DFT results

We ran MS1 on SnAl₂ZnN₄ (space group Pm, #6) and found that its theoretical band gap is 0.9 eV.

When VCaB₄ (space group P6/mmm, #191) is calculated with PBEsol+DMFT, the theoretical band gap is 0.0 eV.

We ran DFT-r2SCAN on CaCu5 (space group F-43m) and found that its density of states within about 0.2 eV of the Fermi level is 0.493 states/eV per atom and its Drude plasma energy (mean over directions) is 5.093 eV.

We ran DFT (LDA) on SbRh₃ (space group Pm3̄m, #221) (-1.2% biaxial strain in the (001) plane) (remark: without LO-TO splitting) and found that its highest zone-center phonon frequency is 247 cm-1.